DFT results

compound; system; functional; remark; result
m-HfO₂ (P21/c) with Ce on 6.25% of cation sites, layered dopant ordering in contiguous cation planes normal to the polar-phase c axis; fully relaxed Hf₃₀Ce₂O₆₄ supercell; r2SCAN+rVV10; -; "monoclinic β angle 99.1 degrees; average volume per cation 34.76 Å³"
O-deficient Y-doped monoclinic Hf₀.₅Zr₀.₅O₂ (P21/c), 6.25% of cations replaced by Y, 1.56% of O sites vacant to balance the dopant and 3.12% more vacant and uncompensated; σ = 0, single SQS configuration, Hf₁₅Zr₁₅Y₂O₆₁; r2SCAN+rVV10; an electronic state is unsure; "monoclinic β angle 99.0 degrees; average volume per cation 34.96 Å³"
monoclinic Hf₀.₅Zr₀.₅O₂, space group P21/c, with Gd on 6.25% and Ta on 6.25% of cation sites; σ = 0, single SQS configuration, Hf₁₄Zr₁₄Gd₂Ta₂O₆₄; r2SCAN+rVV10; -; "monoclinic β angle 99.1 degrees; average volume per cation 34.88 Å³"
monoclinic (P21/c) ZrO2 with Mg on 3.12% of the cation sites and compensating vacancies on 1.56% of the O sites; clamped to the polar phase's (001) plane at -3% biaxial strain, in its own lowest orientation, one quasi-random Zr31MgO63 cell; r2SCAN+rVV10; -; "monoclinic β angle 97.6 degrees; average volume per cation 33.65 Å³; average biaxial film stress σf (compressive negative) -13.9 GPa"
monoclinic (P21/c) Hf0.75Zr0.25O2; stress-free, one quasi-random Hf24Zr8O64 cell; r2SCAN+rVV10; -; "monoclinic β angle 99.2 degrees; average volume per cation 34.44 Å³"
P21/c HfO₂ co-doped with 6.25% La and 6.25% Y on the cation sublattice, charge-compensated by vacancies on 3.12% of O sites; σ = 0, single SQS configuration, Hf₂₈La₂Y₂O₆₂; r2SCAN+rVV10; -; "monoclinic β angle 98.2 degrees; average volume per cation 35.09 Å³"
HfO₂ with the monoclinic P21/c structure, Ca acceptors on 6.25% of the cation sublattice, O-site vacancies (3.12%) providing charge compensation; on a (001) polar-phase template at +2% epitaxial strain, in its own energetically favored orientation, one Hf₃₀Ca₂O₆₂ quasirandom configuration; r2SCAN+rVV10; -; "monoclinic β angle 99.3 degrees; average volume per cation 34.70 Å³; average biaxial film stress σf (compressive negative) -0.2 GPa"
HfO₂ with the monoclinic P21/c structure, Mg acceptors on 3.12% of the cation sublattice, O-site vacancies (1.56%) providing charge compensation; on a (001) polar-phase template at -2% epitaxial strain, in its own energetically favored orientation, one Hf₃₁MgO₆₃ quasirandom configuration; r2SCAN+rVV10; -; "monoclinic β angle 98.1 degrees; average volume per cation 33.21 Å³; average biaxial film stress σf (compressive negative) -10.0 GPa"
HfO₂ in the monoclinic P21/c phase; in-plane lattice fixed to the polar phase's (001) plane at 0% biaxial strain, most stable orientation of this phase; r2SCAN+rVV10; -; "monoclinic β angle 98.7 degrees; average volume per cation 34.01 Å³; average biaxial film stress σf (compressive negative) -0.6 GPa"
ZrO₂ with the monoclinic P21/c structure, Ca acceptors on 3.12% of the cation sublattice, O-site vacancies (1.56%) providing charge compensation; on a (001) polar-phase template at +1% epitaxial strain, in its own energetically favored orientation, one Zr₃₁CaO₆₃ quasirandom configuration; r2SCAN+rVV10; -; "monoclinic β angle 99.0 degrees; average volume per cation 35.34 Å³; average biaxial film stress σf (compressive negative) 2.9 GPa"
O-deficient La-doped monoclinic HfO₂ (P21/c), 6.25% of cations replaced by La, 1.56% of O sites vacant to balance the dopant and 1.56% more vacant and uncompensated; σ = 0, single SQS configuration, Hf₃₀La₂O₆₂; r2SCAN+rVV10; -; "monoclinic β angle 98.5 degrees; average volume per cation 34.67 Å³"
P21/c HfO₂ co-doped with 6.25% Al and 6.25% Sc on the cation sublattice, charge-compensated by vacancies on 3.12% of O sites; σ = 0, single SQS configuration, Hf₂₈Al₂Sc₂O₆₂; r2SCAN+rVV10; -; "monoclinic β angle 99.4 degrees; average volume per cation 33.91 Å³"
m-Hf₀.₅Zr₀.₅O₂ (space group P21/c) with uncompensated oxygen vacancies at 1.56% of oxygen sites; σ = 0, single SQS configuration, Hf₁₆Zr₁₆O₆₃; r2SCAN+rVV10; -; "monoclinic β angle 99.1 degrees; average volume per cation 34.55 Å³"
monoclinic Hf₀.₅Zr₀.₅O₂, space group P21/c, with Sc on 12.5% and Ta on 12.5% of cation sites; σ = 0, single SQS configuration, Hf₁₂Zr₁₂Sc₄Ta₄O₆₄; r2SCAN+rVV10; -; "monoclinic β angle 99.2 degrees; average volume per cation 34.09 Å³"
ZrO₂ in the monoclinic P21/c phase; in-plane lattice fixed to the polar phase's (001) plane at -2% biaxial strain, most stable orientation of this phase; r2SCAN+rVV10; -; "monoclinic β angle 97.8 degrees; average volume per cation 34.00 Å³; average biaxial film stress σf (compressive negative) -9.6 GPa"
O-deficient Y-doped monoclinic HfO₂ (P21/c), 6.25% of cations replaced by Y, 1.56% of O sites vacant to balance the dopant and 1.56% more vacant and uncompensated; σ = 0, single SQS configuration, Hf₃₀Y₂O₆₂; r2SCAN+rVV10; -; "monoclinic β angle 99.1 degrees; average volume per cation 34.53 Å³"
Hf₀.₅Zr₀.₅O₂ in the monoclinic P21/c phase; on a (011) polar-phase template at +2% epitaxial strain, in its own energetically favored orientation, one Hf₁₆Zr₁₆O₆₄ quasirandom configuration; r2SCAN+rVV10; -; "monoclinic β angle 94.2 degrees; average volume per cation 33.03 Å³; average biaxial film stress σf (compressive negative) -3.5 GPa"
ZrO₂ with the monoclinic P21/c structure, Nd acceptors on 12.5% of the cation sublattice, O-site vacancies (3.12%) providing charge compensation; σ = 0, single SQS configuration, Zr₂₈Nd₄O₆₂; r2SCAN+rVV10; -; "monoclinic β angle 98.5 degrees; average volume per cation 36.14 Å³"
P21/c Hf₀.₅Zr₀.₅O₂ co-doped with 12.5% La and 6.25% Si on the cation sublattice, charge-compensated by vacancies on 3.12% of O sites; σ = 0, single SQS configuration, Hf₁₃Zr₁₃La₄Si₂O₆₂; r2SCAN+rVV10; -; "monoclinic β angle 98.9 degrees; average volume per cation 35.93 Å³"
P21/c HfO₂ co-doped with 3.12% Al and 3.12% Gd on the cation sublattice, charge-compensated by vacancies on 1.56% of O sites; σ = 0, single SQS configuration, Hf₃₀AlGdO₆₃; r2SCAN+rVV10; -; "monoclinic β angle 99.4 degrees; average volume per cation 34.24 Å³"
monoclinic (P21/c) HfO2 with Sc on 6.25% of the cation sites and compensating vacancies on 1.56% of the O sites; clamped to the polar phase's (001) plane at -3% biaxial strain, in its own lowest orientation, one quasi-random Hf30Sc2O63 cell; r2SCAN+rVV10; -; "monoclinic β angle 97.7 degrees; average volume per cation 32.87 Å³; average biaxial film stress σf (compressive negative) -14.7 GPa"
ZrO₂ with the monoclinic P21/c structure, Pb acceptors on 3.12% of the cation sublattice, O-site vacancies (1.56%) providing charge compensation; σ = 0, single SQS configuration, Zr₃₁PbO₆₃; r2SCAN+rVV10; -; "monoclinic β angle 98.8 degrees; average volume per cation 35.08 Å³"
ZrO₂ with the monoclinic P21/c structure, Al acceptors on 18.8% of the cation sublattice, O-site vacancies (4.69%) providing charge compensation; σ = 0, single SQS configuration, Zr₂₆Al₆O₆₁; r2SCAN+rVV10; -; "monoclinic β angle 98.2 degrees; average volume per cation 33.72 Å³"
monoclinic (P21/c) HfO2 with V on 3.12% of the cation sites and N on 1.56% of the anion sites; stress-free, one quasi-random Hf31VO63N cell; r2SCAN+rVV10; -; "monoclinic β angle 99.3 degrees; average volume per cation 34.13 Å³"
monoclinic ZrO₂, space group P21/c, with Lu on 3.12% and Nb on 3.12% of cation sites; σ = 0, single SQS configuration, Zr₃₀LuNbO₆₄; r2SCAN+rVV10; -; "monoclinic β angle 99.1 degrees; average volume per cation 35.00 Å³"
monoclinic (P21/c) ZrO2 with Gd on 12.5% of the cation sites and Ta on 12.5% of the cation sites; stress-free, one quasi-random Zr24Gd4Ta4O64 cell; r2SCAN+rVV10; -; "monoclinic β angle 98.7 degrees; average volume per cation 35.30 Å³"
Hf₀.₅Zr₀.₅O₂ with the monoclinic P21/c structure, Ga acceptors on 18.8% of the cation sublattice, O-site vacancies (4.69%) providing charge compensation; σ = 0, single SQS configuration, Hf₁₃Zr₁₃Ga₆O₆₁; r2SCAN+rVV10; -; "monoclinic β angle 99.1 degrees; average volume per cation 33.97 Å³"
monoclinic (P21/c) HfO₂ where Ta occupies 12.5% of the cation sites and N occupies 6.25% of the anion sites; σ = 0, single SQS configuration, Hf₂₈Ta₄O₆₀N₄; r2SCAN+rVV10; -; "monoclinic β angle 99.4 degrees; average volume per cation 34.01 Å³"
monoclinic (P21/c) ZrO2 with Ga on 6.25% of the cation sites and compensating vacancies on 1.56% of the O sites; stress-free, one quasi-random Zr30Ga2O63 cell; r2SCAN+rVV10; -; "monoclinic β angle 99.2 degrees; average volume per cation 34.95 Å³"
m-Hf₀.₇₅Zr₀.₂₅O₂ (space group P21/c) with uncompensated oxygen vacancies at 1.56% of oxygen sites; σ = 0, single SQS configuration, Hf₂₄Zr₈O₆₃; r2SCAN+rVV10; -; "monoclinic β angle 99.2 degrees; average volume per cation 34.37 Å³"
m-ZrO₂ (space group P21/c) with uncompensated oxygen vacancies at 3.12% of oxygen sites; in-plane lattice fixed to that of the (001)-oriented polar phase under 0% biaxial strain, own lowest-energy orientation, Zr₃₂O₆₂ supercell; r2SCAN+rVV10; -; "monoclinic β angle 98.5 degrees; average volume per cation 34.71 Å³; average biaxial film stress σf (compressive negative) -0.6 GPa"
monoclinic (P21/c) Hf0.5Zr0.5O2 with Mg on 3.12% of the cation sites and W on 3.12% of the cation sites; stress-free, one quasi-random Hf15Zr15MgWO64 cell; r2SCAN+rVV10; -; "monoclinic β angle 99.1 degrees; average volume per cation 34.44 Å³"